First-principles data

Ru2ZnAl (space group Fm-3m, no. 225), partner: MgO(001), face: (0 0 1) by r2SCAN+rVV10 → work of adhesion to MgO(001) by r2SCAN+rVV10 2.18 J/m², wetting ratio with MgO(001) by r2SCAN+rVV10 0.41
TiTa2C (space group P4/nmm, no. 129), partner: MgO(001) by r2SCAN+rVV10 → work of adhesion to MgO(001) by r2SCAN+rVV10 2.49 J/m²